Simulation summary

Crystal & Symmetry & System & Theory & N(E) within ~0.2 eV of E$_{F}$ [states/eV per atom] \\
\hline
ZrNb2Te6 & P-31m & on the lattice of ZrTi2Te6 & rVV10 & 0.738 \\